Calculated properties

Calculations on Al2S2Se [P-3m1] with DFT (LDA) (remark: doubtful: it includes the strain energy of another functional's geometry) yield a formation energy of -0.85 eV/atom.
With PBE+D3(BJ), we obtain for 2H-tungsten diselenide ([0001] axis strained uniaxially by -3.6%) a static dielectric constant of 14.2. Measurements on unstrained WSe2 (P63/mmc) find a static permittivity of 9 (along c).
With DFT (LDA), we obtain for rock-salt titanium nitride [Fm-3m] ([001] axis strained uniaxially by +3%) a density of states within about 0.2 eV of the Fermi level of 0.403 states/eV per atom, a mean Fermi velocity of 7.279 10⁵ m/s, an energy relative to the unstrained cell of 15.63 meV/atom and a uniaxial stress, positive in tension of 16.89 GPa.
With DFT-PBEsol, we obtain for Cu2YLaSb4 [P4mm] ((110)-plane biaxial strain: +2.4%, cell clamped out of plane) (remark: doubtful) an energy relative to the unstrained cell of 14.07 meV/atom.
With DFT (LDA), we obtain for YSc2GaN4 [I-4m2] a calculated smallest direct gap of 0.501 eV.
With HSE06@PBE, we obtain for GeSi3 [R3m] a calculated smallest direct gap of 1.763 eV.
Calculations on PdFe4 [I4/mmm] (in the Fe4Ni lattice) with DFT-PBE yield a density of states within about 0.2 eV of the Fermi level of 0.870 states/eV per atom, a spin polarisation near the Fermi level of -12.79 % and a largest spin moment on one atom of 2.517 μB.
With DFT-r2SCAN, we obtain for ferroelectric LiTaO3 [R3c] a mean electronic relative permittivity of 4.628, a long-wavelength refractive index (mean over directions) of 2.151 and a birefringence (extraordinary less ordinary index) of 0.009. As measured, it has an electronic permittivity of 4.5 (single crystal, in the basal plane, 300 K, infrared reflectivity fit), a refractive index of 2.176 (single crystal, n0) and a size of the birefringence of 0.002 (at 632.8 nm).